DFT-HSE06 gives substitutional C on the Si site near the SiO2/4H-SiC(11-20) interface (a-SiO2 side, 2.0 Å from interface 2, local coordination 1 C + 3 O) (remark: one site in one model; this method missed its lab check) a fixed-geometry +1 → 0 level above the valence-band edge of 4H-SiC of 1.73 eV, a reorganisation energy released in charge state 0 after vertical charge transition from +1 of 0.58 eV, a fixed-geometry 0 → +1 level above the valence-band edge of 4H-SiC of 0.57 eV, a reorganisation energy released in charge state +1 after vertical charge transition from 0 of 0.58 eV and a mass-weighted displacement ΔQ between charge states +1 and 0 of 1.4 amu^½ Å.

DFT-HSE06 predicts that substitutional Si on the C site near the Al2O3/4H-SiC(0001) interface (C-face 4H-SiC (000-1) with Al2O3, interface 2, site 0.5 Å inside the 4H-SiC bonded to 1 O atoms and 3 Si atoms) (remark: one site in one model; not converged with the cell's size; this method missed its lab check) has a fixed-geometry +1 → 0 level above the valence-band edge of 4H-SiC of 1.04 eV, a reorganisation energy released in charge state 0 after vertical charge transition from +1 of 0.50 eV, a fixed-geometry 0 → +1 level above the valence-band edge of 4H-SiC of 0.14 eV, a reorganisation energy released in charge state +1 after vertical charge transition from 0 of 0.39 eV and a mass-weighted displacement ΔQ between charge states +1 and 0 of 1.2 amu^½ Å.